Computed values

a vacant O site near the interface of SiO2 on 4H-SiC (0001) and (000-1) (4.0 Å into a-SiO2 from interface 1, SiO2/4H-SiC(0001) (Si face), 2 Si neighbors) was studied in HISS (remark: one site in one model; a nearby site is lower; a lower state of another sort isn't counted; the same calculation in HSE06 missed its lab check), where its ε(+2/0) − E_VBM, 4H-SiC equals 0.05 eV. oxygen vacancy (V_O) close to the interface between amorphous HfO2 and amorphous InGa3Zn2O8 (0.7 Å from interface 1 in a-InGa3Zn2O8, coordinated by 1 Ga, 1 Hf and 1 Zn) was studied in DFT-HSE06 (remark: one site in one model; a nearby site is lower; a lower state of another sort isn't counted; includes a wider rearrangement of the stack; not converged with the cell's size; a lower structure may be missing; this method missed its lab check), where its effective correlation energy U_eff at charge state +1 equals -1.45 eV. Within RPBE, B in an interstitial position in CuAl2 [No. 140] (remark: not checked against measurements) is found to have an E_f − E_f,min for B sites, Cu-rich limit bounded by zero native defect formation energy of 0.00 eV, an E_f − E_f,min for B sites, Al-rich limit bounded by zero native defect formation energy of 0.03 eV and a formation energy relative to the most stable B site, at the midpoint of the chemical potential range of 0.00 eV. The reaction Mo(NMe2)3* + H2 → MoH(NMe2)2* + HNMe2 on a-Al2O3 with chemisorbed Mo(NMe2)3 (OH: 7.2 nm⁻², bound through O, formed from Mo(NMe2)4 + O-H* with HNMe2 released) (surface cell area 1.11 nm²) was studied in ωB97M-V//r2SCAN+rVV10 (remark: not checked against measurements; a spin crossing wasn't calculated; a structure isn't fully relaxed; one patch of a glass that a learned potential made; the path was followed in a higher electronic state; the precursor's own reaction is doubtful; the slab has a lower form), where its apparent activation energy relative to the separated reactants equals 0.88 eV and its largest step barrier relative to a minimum on the path equals 0.54 eV. Sn substituting for In in wurtzite InN [No. 186] (+1 charge state, excluding phonon scattering by free carriers, isotropic average) was studied in r2SCAN + T-matrix and Boltzmann transport (remark: this method missed its lab check on dopants that give free carriers; the defect's scattering is probably a little low), where its concentration of defects at which the phonon thermal conductivity at room temperature falls by 10% equals 4.8e+19 per cm³ and its concentration of defects at which the phonon thermal conductivity at room temperature falls by 50% equals 8.1e+20 per cm³. The band of the Si-H stretch of SiH bonded to three Si (2 modes per cell) at the reacting site after the step Cl* + H* → HCl(g) (at two bonded surface atoms (Ge-Cl and Ge-H)) on otherwise H-passivated (110) surface of Si (1.3 nm² surface cell) was studied in r2SCAN+rVV10 (remark: the product may have lower forms), where its mean length of the bonds involved in the stretch equals 1.496 Å and its Cartesian spring constant between the bonded atoms along the internuclear axis equals 15.7 eV/Å². Within DFT-r2SCAN, Mo substituting for B in c-BN is found to have a nearest-neighbor Mo-N distance (charge state +2) of 1.82 Å, a displacement of Mo from the lattice site in charge state +2 of 0.04 Å, a nearest-neighbor Mo-N distance (charge state 0) of 1.84 Å, a displacement of Mo from the lattice site in charge state 0 of 0.15 Å, a nearest-neighbor Mo-N distance (charge state -1) of 1.87 Å and a displacement of Mo from the lattice site in charge state -1 of 0.17 Å. Within DFT-PBEsol, the Co impurity on the (110) surface of Mo [No. 229] (unreconstructed vicinal (5 4 -1) surface, steps along [1-11], terrace width 11.5 Å, one Co per 8.1 Å of step length, Co substituting for a surface-layer Mo atom in the middle of the terrace) is found to have a vertical distance above the unrelaxed terrace plane of -0.32 Å and a shortest Co-Mo interatomic distance of 2.47 Å. the Σ9 (111)/(-1-15)[1-10] asymmetric tilt grain boundary in rock-salt ZrN was studied in LAK + Landauer transport (remark: the same calculation in r2SCAN missed its lab check on pure metals' clean boundaries), where its resistance–area product (RA) equals 1.69 fΩ m², its mean reflection coefficient for electrons arriving from the (111) grain equals 66.8 %, its mean reflection coefficient for electrons arriving from the (-1-15) grain equals 64.3 % and its area-normalised Landauer conductance, G/A equals 0.3869 ×10¹⁵ S/m². Interstitial Al in B4C [Cm] (with the pure elements as reservoirs) was studied in DFT-HSE06 (remark: a lower state may be missing; not checked against measurements), where its formation energy ΔEf with the Fermi level at the center of the bandgap equals 5.75 eV, its lowest-formation-energy charge state at midgap equals 1 e, its formation energy at the VBM for charge state +3 equals 0.56 eV, its formation energy at the VBM for charge state +1 equals 3.85 eV, its formation energy at the VBM for charge state -1 equals 8.95 eV and its formation energy at the VBM for charge state -2 equals 12.27 eV. Within rev-vdW-DF2, one W atom on a perfect, vacancy-free 1H-NbS2 ML sheet (freestanding) (TS for passing through the sheet) is found to have an absolute out-of-plane displacement from the sheet mid-plane of 0.64 Å, a Bader partial charge of tungsten of 1.10 e, a W magnetic moment (Hirshfeld) of 0.00 μ_B, a total magnetization of 0 μ_B, a nearest-neighbour W–S distance of 2.22 Å and a nearest-neighbour W–Nb distance of 2.63 Å. O in place of one Si atom in the top plane of the Si-terminated MnP-type RhSi(011) surface (axes b < a < c, O relaxes off the site) was studied in r2SCAN+rVV10 on rescaled rev-vdW-DF2 geometries (remark: the same calculation in rev-vdW-DF2 missed its lab check on pure metals), where its substitution energy ΔE_sub (O reservoir: H2O gas minus H2, Si reservoir: solid Si) equals 2.33 eV and its segregation energy ΔE_seg referenced to a like site 4.2 Å beneath the surface (negative values favour this site) equals -1.62 eV. Within ωB97X-D3(BJ), gaseous WSCl2⁺ (doublet, cation of: dichlorosulfidotungsten) is found to have a distance between W and S of 2.050 Å, a tungsten–chlorine distance (centre to ligand) of 2.180 Å, a Cl-W-Cl bond angle of 128 ° and a Cl-W-S bond angle of 112 °. interstitial Cr inside the layer in free-standing monolayer 2H-WS2 was studied in DFT-HSE06, where its q at EF = E_VBM + Eg/2 equals 0.00 e, its most positive thermodynamically stable charge equals 1 e and its most negative stable charge state equals -1 e. Within DFT-r2SCAN, an O atom (bonded to 1 Ga and 3 Zn; 2.82 Å from the defect) at an O vacancy (charge 0; the missing O was bonded to 1 Ga and 2 Zn; nearest metals Zn at 1.4 Å, Ga at 1.5 Å, Zn at 2.2 Å, Ga at 3.2 Å and Ga at 3.5 Å) in Ga-Zn-O in the amorphous phase (Ga:Zn at. ratio 1:2) (remark: not checked against measurements; a learned potential made the glass; with the core hole its sign may differ) is found to have an initial-state O 1s core-level shift (CLS) from the mean O binding energy in the defect-free film of 0.35 eV and an initial-state contribution to the O 1s binding energy shift, referenced to the same atom with no defect present of 0.11 eV. Within r2SCAN+rVV10, the band of the rock of NH2 bonded to Al (mixed with the torsion of NH2 bonded to Al; the 2nd highest in wavenumber of 3 such; 2 modes per cell) on AlN(0001), with NH2 on three in four of the top Al atoms and NH3 on the rest (1.0 nm² cell) (remark: the slab has an unscreened polarization field) is found to have an intensity-weighted average harmonic wavenumber of 758 cm⁻¹.